DFT results

* ordered AuInSe0.5S1.5 (C2, monoclinic): r²SCAN calculated VBM–CBM gap 1.74 eV